When rhombohedral LiScS<sub>2</sub> (R-3m) (biaxially strained by -3% in the (0001) plane) is calculated with DFT (PBEsol) (remark: without LO-TO splitting), the maximum zone-center phonon frequency (no LO-TO splitting) is 386 1/cm.

When In4PAs3 (Cmmm) is calculated with DFT-LDA, the E<sub>f</sub> is -0.06 eV atom⁻¹.